monoclinic HfO2, La dopant on a Hf site next to a C dopant on an O site (La_{Hf}–C_{O}), charge -2, spin 1/2, on the O site with 4 Hf at a mean 2.20 Å, about C1 symmetry, nucleus: Hf with 6 O at 2.05 to 2.34 Å and 1 C at 2.15 Å, 2.15 Å from the atom with the most spin | PBEsol on HSE06 geometries | local spin population from Voronoi analysis: 0.022 electrons